DFT results

[DFT-PBEsol] YMnCo4 [F-43m], Mn-site Re (Re_Mn), substituted fraction x = 1/4: energy of substitution = 0.99 eV
[r2SCAN+D3(BJ)] OsOF3 [Cmcm], sheet, 1 layer: vacuum work function = 7.92 eV
[DFT-HSE06] aluminium niobate (AlNbO4) [F-43m], O-site F (F_O), substituted fraction x = 1/16 (remark: doubtful: differences from other cells or methods may come from unequal k-meshes, smearings or other settings): largest atomic spin magnetic moment = 0.754 Bohr magnetons
[DFT-HSE06] Mg8In [I4/mmm], neutral O interstitial (O_i), 27-site supercell: electronic DOS in a window of about ±0.4 eV centered on the Fermi energy = 0.355 states/eV per atom
[DFT-r2SCAN] BaGdO3 [R-3c], (10-10) surface, 7.1 Å film: surface formation energy = 0.93 J m-2
[DFT (LDA)] Mg4Au5Al [P4/mmm] (remark: doubtful: it includes the strain energy of another functional's geometry): formation energy from the elements = -0.60 eV/atom
[DFT-HSE06] LaIrZn [P31m], Ga substituting for Zn, 1 in 9 (remark: doubtful: it includes the strain energy of another functional's geometry): energy of substitution = -0.61 eV
[r2SCAN+rVV10+SOC] Zr2IrPtSi2 [Pmn21]: volume per atom = 16.0 Å³/atom
[revTPSS] ZrPd3 [Pm-3m] (remark: doubtful: the average over energy may be far from the value at the Fermi level itself, and can even change the other way): electronic DOS in a window of about ±0.4 eV centered on the Fermi energy = 0.718 states/eV per atom
[DFT (LDA)] SnSb2Te4 [R-3m], Sn-site Mo (Mo_Sn), substituted fraction x = 1/4 (remark: doubtful: the moment doesn't fit the electron count, so bands are partly filled on this k-mesh): total spin moment ms of the cell = 2.379 Bohr magnetons, largest atomic spin magnetic moment = 1.833 Bohr magnetons
[DFT-r2SCAN] ScCu4P2, film with its surfaces parallel to the (11-20) planes, film thickness ~8 Å, plane indexed on the ordered lattice, Ag replacing the outermost Cu atoms: calculated electronic band gap = 0.00 eV
[HISS+SOC] MgZn2P2, (11-20) film, about 8 Å thick (on the ordered crystal's own axes): IP = 5.18 eV
[DFT-HSE06] FePt2Ni8 [C2/m], (100) slab, 12.3 Å thin film: calculated electronic band gap = 0.00 eV
[DFT-PBEsol] Ga3Al4BN8 [Cm], neutral N vacancy defect (Vac_N) (site 2 of 6), 48-site supercell: calculated widest gap in the density of states around EF = 2.307 eV, calculated HOMO-LUMO energy gap ΔEHL = 0.158 eV
[DFT-r2SCAN] Ga8PAs7 [Cmm2]: a-axis length = 7.976 Å, lattice parameter b = 15.95 Å, cell parameter along the c axis = 5.640 Å
[DFT-r2SCAN] GdAg2 [I4/mmm], (101) slab, 13.7 Å thin film: vacuum work function = 4.03 eV
[DFT-HSE06] ZrAuCu [P-6m2], (11-20) slab, 6.7 Å thin film: calculated electronic band gap = 0.00 eV
[DFT-r2SCAN] Ba2NiB2O6 [C2/m]: formation energy from the elements = -2.67 eV/atom
[PET-OMat-S+D3(BJ) (machine-learned potential)] Te2As2S [R-3m], freestanding sheet, 2 monolayers: cleaving energy = 0.44 J m-2
[SOGGA] NaGaSe2 [I-42d]: ε(0) = 9.7
[vdW-DF3-opt2] RbCaH2F [P4/mmm], Rb-site Cs (Cs_Rb), substituted fraction x = 1/6: energy of substitution = -0.11 eV
[r2SCAN+D3(BJ)] Mg2Zn4SSe5 [P3m1], neutral antisite Zn on the Mg sublattice (Zn_Mg) (site 1 of 2), 48-site supercell, all Δμ = 0 relative to the elemental phases: defect formation enthalpy ΔHf = 1.24 eV
[DFT-HSE06] Ta16Ru2C9 [C2/m], mid pair: electronic DOS in a window of about ±0.4 eV centered on the Fermi energy = 0.308 states/eV per atom
[r2SCAN+SOC] Mg2AgGa8 [P4/mmm], neutral Ga vacancy defect (Vac_Ga) (site 2 of 3), 33-site supercell: electronic DOS in a window of about ±0.4 eV centered on the Fermi energy = 0.345 states/eV per atom